Within transition-state theory on optB88-vdW//r2SCAN+rVV10, WF6 adsorbed on a full inhibitor layer of acetic acid (bound by AcOH + OH* → C2H3O2* + H2O; 3.4 per nm²), less one molecule per cell, on a-SiO₂ (4.1 OH/nm²) (1.45 nm² cell) (remark: not checked against measurements; one patch of a glass that a learned potential made; the slab has a lower form; with estimated vibrations) is found to have a log10 of the first-order rate constant for molecular desorption in s⁻¹ at 250 °C of 11.8, a log10 of the first-order rate constant for molecular desorption in s⁻¹ at 400 °C of 12.6 and a log10 of the first-order rate constant for molecular desorption in s⁻¹ at 550 °C of 13.1.